When an O vacancy in amorphous InGaZnO4 (168-atom sample no. 4) is calculated with r²SCAN + transition-state theory (remark: a learned potential made the glass; not checked against measurements), the log10 of the defect diffusion coefficient in cm²/s at 100 °C, with the Fermi level at the CBM and trapping at charge 0 is -20.6, the log10 of the defect diffusion coefficient in cm²/s at 200 °C, with the Fermi level at the CBM and trapping at charge 0 is -16.5, the log10 of the defect diffusion coefficient in cm²/s at 300 °C, with the Fermi level at the CBM and trapping at charge 0 is -13.8 and the log10 of the defect diffusion coefficient in cm²/s at 400 °C, with the Fermi level at the CBM and trapping at charge 0 is -12.0.

When electron-impact ion-pair formation from gas-phase HOI giving I⁺ and OH⁻ is calculated with r²SCAN-D4//ωB97X-D3(BJ) (remark: not checked against measurements), the thermochemical threshold at 0 K is 10.71 eV.

We ran r²SCAN-D4//ωB97X-D3(BJ) on gaseous Mo(NH2)3⁻ (triplet, anion of: triamidomolybdenum) (remark: the singlet is spin-contaminated, so the true gap is probably about twice this) and found that its Eel(S = 0) − Eel(S = 1) is 0.47 eV.

We ran B2GP-PLYP-D3(BJ)//ωB97X-D3(BJ) on the gas-phase dissociative ionization e⁻ + Sn(OtBu)2 → Sn(OtBu) + OtBu⁺ (rearranged) + 2 e⁻ (remark: not checked against measurements) and found that its thermochemical threshold at 0 K is 9.49 eV.

We ran PBE0-D3(BJ)/SMD//B3LYP-D4 with no outer waters on the aqueous conversion of [WO2(OH)2(H2O)2] (distorted octahedral, singlet) to [WO2(OH)2] (tetrahedral, singlet) (balanced by liquid water) (remark: not checked against measurements) and found that its standard ΔG at 25 °C is -4.5 kJ mol⁻¹.

We ran r²SCAN+rVV10 on adsorbed Ru cluster of size n = 5 on Ru(0001) (most stable three-dimensional or standing geometry) and found that its minimum Ru–Ru distance within the cluster is 2.41 Å, its min. distance to a surface ruthenium atom is 2.44 Å, its cluster net charge from Bader analysis is 0.14 e, its Σm_Hirshfeld over the cluster atoms (spin only) is 3.8 Bohr magnetons and its E_adh (vs. isolated cluster at its as-adsorbed geometry, positive if bound) is 13.24 eV.

We ran r²SCAN-D4//ωB97X-D3(BJ) on the gas-phase formation of MoHCl4 and SiCl(CH3)3 from MoCl5 and SiH(CH3)3 via ligand exchange (remark: not checked against measurements) and found that its ΔH‡(298 K) relative to separated reactants on the doublet surface is 19.2 kJ mol⁻¹.

When the reaction 3 Ir(Me-amd)(CO)2(g) + 10 SiH2I2(g) → Ir3Si5(s) + 5 SiI4(g) + 3 CH3CHNCH3(g) + 3 CH2NH(g) + 6 CO(g) + 17/2 H2(g) (Me-amd: N,N'-dimethylacetamidinate) is calculated with ωB97M-V with measured sublimation enthalpies and rev-vdW-DF2's formation energy of the solid (remark: this method missed its lab check), the ΔrH(298 K) is -1.01 eV.

When a bilayer of WSSe (S-W-Se from the bottom) on MoSSe (Se-Mo-S from the bottom) in AbA CbC stacking (bottom-up stacking notation, uppercase anions, strained into a commensurate 1×1 cell) is calculated with optB86b-vdW (remark: not checked against measurements), the absolute VBM position (referenced to the vacuum above) is -4.771 eV and the conduction band edge with respect to the vacuum level above the slab is -3.788 eV.

We ran DFT-HSE06 on Mg migration by the interstitial mechanism in ZrSiO4 (I41/amd) (path: the lowest for long-range travel along one line, charge +2) (remark: not checked against measurements) and found that its minimum eigenvalue of ΔPij = Pij(saddle) − ⟨Pij(ground state)⟩, averaged over orientations, P being the elastic dipole tensor (positive for expansion) is -0.6 eV, its middle principal value of the elastic dipole difference between the transition state and the orientational average of the ground state, positive for expansion is 2.3 eV and its maximum eigenvalue of the elastic dipole difference P_saddle − ⟨Pgs⟩, with ⟨ ⟩ the average over orientations (positive = expansive) is 3.6 eV.

When a Si atom (bonded to 2 Cl, and to O of the surface) of intact adsorbed SiCl2 on hydroxylated α-Al2O3(0001), with 15.3 bridging OH per nm² (coverage 0.73 per nm²) is calculated with r²SCAN ΔSCF on r²SCAN+rVV10 geometries (remark: not checked against measurements), the Si 2p3/2 binding energy shift relative to Si bonded to 2 Cl in gas-phase SiCl2 is -3.37 eV, the initial-state Si 2p3/2 chemical shift referenced to Si bonded to 2 Cl atoms in the free SiCl2 molecule is -2.00 eV and the Si 2p3/2 final-state shift (screening part only) vs. Si bonded to 2 Cl in SiCl2(g) is -1.37 eV.

When a substrate-free Hf0.5Zr0.5O2 film 2 cation layers thick, cut parallel to the (110) plane of the non-polar Pbcn crystal (indices defined for lattice constants 5.0, 5.7, 5.2 Å, hafnium and zirconium occupying alternate planes, nothing adsorbed) is calculated with r²SCAN+rVV10 (remark: not checked against measurements; the film left that phase as it relaxed, and what it became depends on the search; the k-mesh can miss a band edge), the VBM depth below the mean vacuum level of the two faces is 6.62 eV, the mean of the top- and bottom-surface EAs is 2.01 eV and the theoretical bandgap energy (counting any surface states) is 4.6 eV.

When an extra Y atom in amorphous SiO2 (charge +1, mean over cells) is calculated with PBEsol on r²SCAN geometries (remark: the same calculation in r2SCAN missed its lab check; a learned potential made the glass; a lower path may be missing), the migration barrier over 10 Å from the lowest-energy site is 3.22 eV.

We ran ωB97M-V//r²SCAN+rVV10 on the reaction OH* + MeSO3H → O3SMe* + H2O (surface group's replacement) on hydroxylated m-HfO2(-111) (2.3 terminal OH nm⁻², 2.3 bridging OH nm⁻²) (cell cross-section 1.31 nm² parallel to the surface) (remark: not checked against measurements; a more strongly bound state lies off this path) and found that its adsorption energy before reaction (negative if bound) is -0.95 eV.

When an O atom (bonded to 3 Zn; 3.62 Å from the defect) at an O vacancy holding one H (charge +1; as H on metal; the missing O was bonded to 2 In and 1 Zn; nearest metals Zn at 1.9 Å, In at 1.9 Å, In at 2.1 Å, Zn at 3.4 Å and Zn at 3.5 Å) in amorphous InZnO_x (In/Zn = 1/1) is calculated with HSE06 on r²SCAN geometries (remark: such values missed their lab check; a learned potential made the glass), the ¹⁷O quadrupolar coupling constant C_Q is 4.41 MHz.

We ran HSE06 on r²SCAN geometries on a Ga atom (bonded to 5 O; to 4 O without the defect; 3.18 Å from the defect) at interstitial H (charge +1; as a hydroxyl; nearest metals Ga at 2.3 Å, Ga at 2.6 Å, Ga at 2.7 Å, Ga at 2.8 Å and Ga at 2.9 Å) in Ga2O3 in the amorphous state (remark: such values missed their lab check; a learned potential made the glass; includes a lasting rearrangement of the glass) and found that its ⁷¹Ga NMR quadrupolar coupling parameter C_Q is 22.8 MHz.

When Rh2CaP2 (I4/mmm) (r²SCAN geometry) is calculated with r²SCAN + Boltzmann transport with a constant mean free path (remark: this method missed its lab check; the bands' parts of the mean Hall coefficient nearly cancel, so unequal scattering could change even its sign; so anisotropic that a polycrystal's value can lie far from the mean), the apparent carrier density 1/(e·abs(⟨RH⟩)) at 295 K is 4.36 ×10²² cm⁻³ and the μH/λ at 295 K (mean free path λ in nm) is 0.703 cm²/(V s).

We ran PBEsol (partly with r²SCAN force constants) + T-matrix and Boltzmann transport on vanadium on the Ga site in ZB GaAs (defect conc. 1E20/cm³, zero charge, 2 unpaired e⁻) (remark: the same calculation in r2SCAN missed its lab check; leaves out scattering by the defect's spin or reorientation; from a small supercell, whose images affect the defect strongly) and found that its 300 K lattice thermal conductivity with phonon MFPs boundary-limited to 20 nm is 5.49 W/m·K, its 300 K lattice thermal conductivity with phonon MFPs boundary-limited to 100 nm is 11.0 W/m·K and its 300 K lattice thermal conductivity with phonon MFPs boundary-limited to 1000 nm is 19.4 W/m·K.

When the fcc Cu(001) junction with an O areal density of 15.6 × 10¹⁸ m⁻² between the two Cu leads (bottom-up layer sequence, 0° between close-packed rows) is calculated with LDA + Landauer transport (remark: the same calculation in r2SCAN missed its lab check on sharp joins of pure metals; an idealized interface; its magnetic state is unsure; a lower structure may exist), the spin-up resistance-area product is 6.56 fΩ m² and the spin-down channel area-specific resistance is 6.56 fΩ m².

When gaseous RuBr4 (name: ruthenium tetrabromide) is calculated with CCSD(T)//ωB97X-D3(BJ) (remark: not checked against measurements), the vertical IP is 8.97 eV and the IP_ad is 9.01 eV.

We ran DFT-HSE06 on (Y, W) co-doped monoclinic ZrO2 (P21/c) with 12.5% Y and 6.25% W on the cation sites (fully relaxed, single Zr26Y4W2O64 SQS) (remark: not checked against measurements) and found that its theoretical bandgap energy (counting any defect levels) is 4.0 eV.

When a Nb_Ti-V_Ti pair in osbornite (TiN) (minimum-energy geometry along the jump path) is calculated with RPBE (remark: not checked against measurements), the minimum principal component of the elastic dipole tensor (positive = expansive) is -1.8 eV, the intermediate eigenvalue of the elastic dipole tensor (positive for lattice expansion) is -1.2 eV and the highest principal component of the elastic dipole tensor, P_max (positive for expansion of the host) is -0.6 eV.

When Hf(OMe)4 adsorbed on Si(100)-(2×1), with one H on each dimer atom (coverage 0.85 per nm², intact) is calculated with RPBE-D3//r²SCAN+rVV10 (remark: not checked against measurements; counts from the monomer, though the vapour can be largely dimers), the adsorption energy (negative if bound) is -0.49 eV.

When aqueous [Cu(C2H5O7P2)(H2O)4]⁻ (square pyramidal, doublet, ligand bound by 1 phosphoryl O, protonated at alcohol O and phosphoryl O; ligand, in any protonation state: 1-hydroxyethane-1,1-diphosphonate) is calculated with B3LYP-D4/C-PCM with 12 explicit outer waters, the mean copper–phosphoryl oxygen bond length is 1.940 Å, the average Cu–Ow bond distance is 2.128 Å, the no. of H-bonds donated to outer H₂O is 8 and the nHB accepted from outer-shell waters is 11.

When oxygen vacancy in amorphous In–Zn–O (In:Zn = 1:2) (sample of 26 electron-trapping sites, Fermi energy at the conduction band edge) is calculated with DFT-r2SCAN (remark: a learned potential made the glass; not checked against measurements), the fraction of sites where charge state +2 has the lowest formation energy is 92 % and the fraction of sites where charge state 0 has the lowest formation energy is 8 %.

When the etch step (*Ge)GeF3 + HF(g) → *GeH + GeF4(g) (HF breaking the last Ge-Ge back bond; once the site has reacted with 2 HF) on H-covered Ge(111) with one adatom bound to each topmost Ge (computational cell spanning 1.25 nm² in the surface plane) is calculated with transition-state theory on rev-vdW-DF2//r²SCAN+rVV10 (remark: r2SCAN+rVV10 missed its lab check on barriers; a barrierless path may exist; other bonds change too), the base-10 logarithm of the reaction rate in s⁻¹ per unoccupied site, starting from the gaseous reactant at 1 Torr and 25 °C is -22.4, the base-10 logarithm of the reaction rate in s⁻¹ per unoccupied site, starting from the gaseous reactant at 1 Torr and 250 °C is -11.6, the base-10 logarithm of the reaction rate in s⁻¹ per unoccupied site, starting from the gaseous reactant at 1 Torr and 600 °C is -5.8, the log10(k/s⁻¹) for barrier crossing from the adsorbed state at 25 °C is -18.6, the log10(k/s⁻¹) for barrier crossing from the adsorbed state at 250 °C is -5.6 and the log10(k/s⁻¹) for barrier crossing from the adsorbed state at 600 °C is 1.4.

When a N_C-P_C pair in 4H-SiC (4H polytype, charge +1, spin 1/2, on the hexagonal site of C and the hexagonal site of C, about C1 symmetry, nucleus: Si with 4 C at 1.87 to 1.89 Å, 2.76 Å from the atom with the most spin) is calculated with DFT-HSE06 (remark: sensitive to the k-mesh), the Voronoi atomic spin population ρ is 0.047 electrons, the Ns↑ − Ns↓ in the atom's PAW sphere is 0.003 electrons, the Np↑ − Np↓ in the atom's PAW sphere is 0.002 electrons and the Nd↑ − Nd↓ in the atom's PAW sphere is 0.009 electrons.

When the reaction Al(N(CH3)2)F2* → AlF2* + N(CH3)2* on Al/Rh-terminated RhAl(110) is calculated with harmonic transition-state theory on optB88-vdW//rev-vdW-DF2 (remark: the same calculation in rev-vdW-DF2 missed its lab check on barriers), the lg(k_fwd/s⁻¹) at 200 °C is 4.5, the lg(k_fwd/s⁻¹) at 300 °C is 6.0, the lg(k_fwd/s⁻¹) at 400 °C is 7.1, the base-10 logarithm of the per-site reverse rate constant in s⁻¹ at 300 °C and unit coverages is 9.8 and the log10 of the reaction probability per gas-surface collision at 300 °C is 0.0.

When a wurtzite Al0.67Sc0.33N(0001) film sandwiched between two Mo(110) electrodes under short-circuit boundary conditions (8 cation layers thick, ordered alloy with zigzag minority-cation chains, bcc Mo strained to match the film, abrupt interfaces, single domain) is calculated with r²SCAN+rVV10 (remark: not checked against measurements), the minimum principal strain of the electrode matched to the film (tensile positive) is -4.3 % and the principal strain ε_max of the electrode constrained to the film lattice (negative if compressive) is 3.6 %.

We ran scalar-relativistic MP2 on an isolated pair of neutral Al and W atoms (lowest electronic state found, head-on collision, by centre-of-mass energy) (remark: not checked against measurements; lacks spin-orbit coupling, which matters here) and found that its classical turning point at 1 eV is 1.951 Å, its classical turning point at 3 eV is 1.817 Å, its classical turning point at 10 eV is 1.570 Å, its classical turning point at 30 eV is 1.308 Å and its classical turning point at 100 eV is 1.033 Å.

When the SbF + F channel of gas-phase SbF2 dissociation is calculated with ωB97M-V//ωB97X-D3(BJ) (remark: not checked against measurements), the BDE at 0 K is 4.50 eV.

When the first transition state in the aqueous oxidation of the Ge-Si bond of Ge(GeH3)(SiH3)(OH)-SiH3 (a cluster model of SiGe) by peracetic acid (3 further explicit waters, etchant at 1 mol/L, multistep oxidation; at this point: Si-O forms) is calculated with ωB97M-V/SMD//B3LYP-D4, the Wiberg bond index of the Ge–Si bond to the leaving group is 0.96, the partial charge on the central Ge from IAO population analysis is 0.34 e and the net atomic charge of the leaving Si from IAO population analysis is 0.48 e.